Q: What does r2SCAN give for monoclinic copper vanadium telluride CuVTe2 (space group P21/m, monoclinic)?
A: The absolute value of eQV_zz/h at the vanadium nucleus is 2.26 MHz and the highest ν_NQR(V) is 0.458 MHz.

Task: estimate the r2SCAN result for orthorhombic scandium tantalum carbide ScTaC (space group Pmmn, orthorhombic).
Answer: absolute value of eQV_zz/h at the tantalum nucleus 2268 MHz, highest ν_NQR(Ta) 485 MHz, V_zz(C) -0.58 ×10²¹ V/m² and η_Q(C) 0.63

Task: estimate the r2SCAN result for rhombohedral vanadium ruthenium germanide V2Ru2Ge (space group R-3m, rhombohedral).
Answer: absolute value of eQV_zz/h at the ruthenium nucleus 34.1 MHz, highest ν_NQR(Ru) 10.2 MHz, V_zz(Ge) 2.11 ×10²¹ V/m², η_Q(Ge) 0.00, absolute value of eQV_zz/h at the germanium nucleus 9.99 MHz and highest ν_NQR(Ge) 1.67 MHz

Q: What does r2SCAN give for orthorhombic Sr2Rh5Ga4 intermetallic (space group Fmmm, orthorhombic)?
A: The absolute value of eQV_zz/h at the gallium nucleus is 39.7 MHz and the highest ν_NQR(Ga) is 21.6 MHz.

Q: What does r2SCAN give for rhombohedral SrCa2Mg2In2 intermetallic (space group R-3m, rhombohedral)?
A: The absolute value of eQV_zz/h at the calcium nucleus is 0.169 MHz, the highest ν_NQR(Ca) is 0.036 MHz, the V_zz(Mg) is 2.74 ×10²¹ V/m², the η_Q(Mg) is 0.00, the absolute value of eQV_zz/h at the magnesium nucleus is 13.2 MHz and the highest ν_NQR(Mg) is 3.96 MHz.

Q: What does r2SCAN+rVV10 give for RbLiPbI4 (space group P21/m)?
A: The absolute value of eQV_zz/h at the lithium nucleus is 0.014 MHz, the highest ν_NQR(Li) is 0.007 MHz, the V_zz(Pb) is 18.4 ×10²¹ V/m² and the η_Q(Pb) is 0.66.

Task: estimate the r2SCAN result for rhombohedral strontium magnesium copper germanide SrMg2Cu2Ge2 (space group R-3m, rhombohedral).
Answer: absolute value of eQV_zz/h at the magnesium nucleus 2.67 MHz, highest ν_NQR(Mg) 0.801 MHz, V_zz(Cu) 5.37 ×10²¹ V/m², η_Q(Cu) 0.00, absolute value of eQV_zz/h at the copper nucleus 28.6 MHz and highest ν_NQR(Cu) 14.3 MHz

Q: What does r2SCAN+rVV10 give for monoclinic lithium thallium zirconium selenide LiTl3Zr2Se6 (space group C2/m, monoclinic)?
A: The absolute value of eQV_zz/h at the zirconium nucleus is 4.29 MHz and the highest ν_NQR(Zr) is 1.27 MHz.

Task: estimate the r2SCAN result for hexagonal La3NiGa5 intermetallic (space group P-62m, hexagonal).
Answer: absolute value of eQV_zz/h at the nickel nucleus 10.8 MHz and highest ν_NQR(Ni) 5.39 MHz

Task: estimate the r2SCAN+rVV10 result for rhombohedral Ba2ZnGa intermetallic (space group R3m, rhombohedral).
Answer: absolute value of eQV_zz/h at the gallium nucleus 1.21 MHz and highest ν_NQR(Ga) 0.604 MHz

Q: What does r2SCAN give for natisite-type Li2TiGeO5?
A: The absolute value of eQV_zz/h at the titanium nucleus is 9.19 MHz, the highest ν_NQR(Ti) is 1.97 MHz, the V_zz(Ge) is 0.48 ×10²¹ V/m², the η_Q(Ge) is 0.00, the absolute value of eQV_zz/h at the germanium nucleus is 2.29 MHz and the highest ν_NQR(Ge) is 0.381 MHz.

Q: What does r2SCAN give for tetragonal HfPd4In3 intermetallic (space group I4/mmm, tetragonal)?
A: The absolute value of eQV_zz/h at the palladium nucleus is 56.2 MHz and the highest ν_NQR(Pd) is 16.3 MHz.

Task: estimate the r2SCAN+rVV10 result for trigonal BaSrAu2Bi2 intermetallic (space group P-3m1, trigonal).
Answer: absolute value of eQV_zz/h at the strontium nucleus 2.85 MHz, highest ν_NQR(Sr) 0.475 MHz, V_zz(Bi) -56.9 ×10²¹ V/m², η_Q(Bi) 0.00, absolute value of eQV_zz/h at the bismuth nucleus 581 MHz and highest ν_NQR(Bi) 96.8 MHz

Task: estimate the r2SCAN+U result for triclinic nickel cobalt vanadium oxide NiCoV4O12 (space group P1, triclinic).
Answer: absolute value of eQV_zz/h at the cobalt nucleus 88.2 MHz and highest ν_NQR(Co) 18.8 MHz

Q: What does r2SCAN+rVV10 give for rhombohedral rubidium gadolinium sulfide RbGdS2 (space group R-3m, rhombohedral)?
A: The absolute value of eQV_zz/h at the gadolinium nucleus is 156 MHz, the highest ν_NQR(Gd) is 78.1 MHz, the V_zz(S) is 0.01 ×10²¹ V/m², the η_Q(S) is 0.69, the absolute value of eQV_zz/h at the sulfur nucleus is 0.016 MHz and the highest ν_NQR(S) is 0.009 MHz.

Task: estimate the r2SCAN result for Pb2TiO(SeO3)2ClF (space group P21).
Answer: absolute value of eQV_zz/h at the chlorine nucleus 4.45 MHz, highest ν_NQR(Cl) 2.28 MHz, V_zz(F) 4.93 ×10²¹ V/m² and η_Q(F) 0.24

Task: estimate the r2SCAN+U result for CsCoAcF6 (space group Imma).
Answer: absolute value of eQV_zz/h at the cobalt nucleus 80.5 MHz, highest ν_NQR(Co) 15.5 MHz, V_zz(Ac) 22.2 ×10²¹ V/m² and η_Q(Ac) 0.92

Task: estimate the r2SCAN+rVV10 result for Ca(OH)I·4H2O (space group P-1).
Answer: absolute value of eQV_zz/h at the iodine nucleus 133 MHz and highest ν_NQR(I) 35.9 MHz

Q: What does r2SCAN give for K2LiRuF6 (space group I4/mmm)?
A: The absolute value of eQV_zz/h at the lithium nucleus is 0.035 MHz, the highest ν_NQR(Li) is 0.017 MHz, the V_zz(Ru) is -23.6 ×10²¹ V/m², the η_Q(Ru) is 0.00, the absolute value of eQV_zz/h at the ruthenium nucleus is 262 MHz and the highest ν_NQR(Ru) is 78.7 MHz.

Task: estimate the r2SCAN result for hexagonal ZrPd2Zn3 intermetallic (space group P6/mmm, hexagonal).
Answer: absolute value of eQV_zz/h at the zinc nucleus 15.7 MHz and highest ν_NQR(Zn) 4.23 MHz

Q: What does r2SCAN give for monoclinic calcium iridium antimonide Ca2Ir2Sb (space group C2/c, monoclinic)?
A: The absolute value of eQV_zz/h at the antimony nucleus is 117 MHz and the highest ν_NQR(Sb) is 32.0 MHz.

Q: What does r2SCAN give for orthorhombic hafnium titanium silicide HfTiSi2 (space group Pmc21, orthorhombic)?
A: The absolute value of eQV_zz/h at the titanium nucleus is 4.57 MHz and the highest ν_NQR(Ti) is 0.977 MHz.

Task: estimate the r2SCAN result for tetragonal MgVNi14 intermetallic (space group P4/mmm, tetragonal).
Answer: absolute value of eQV_zz/h at the vanadium nucleus 1.12 MHz and highest ν_NQR(V) 0.240 MHz

Task: estimate the r2SCAN result for orthorhombic CaAuInAl intermetallic (space group Amm2, orthorhombic).
Answer: absolute value of eQV_zz/h at the aluminum nucleus 6.29 MHz and highest ν_NQR(Al) 1.81 MHz